First-principles data

Formula; System; Method; Remark; Core-level Al 2p3/2 binding energy (from the vacuum level of the adsorbate-free surface, calibrated to one measured line) [eV]
clean (0001)-oriented α-Al2O3 surface; "surface Al atom (bonded to 3 O and H; 0.3 Å above the adsorbate-free surface's top heavy atom) beside intact adsorbed SiHMe3, adsorbed at a surface density of 0.73 × 10¹⁴ per cm²"; HSE06 ΔSCF on r2SCAN+rVV10 geometries; "its lab check passed, but had no case like this; its calibration, in a metal, may not carry over; at best metastable, as a reacted form is lower"; 78.51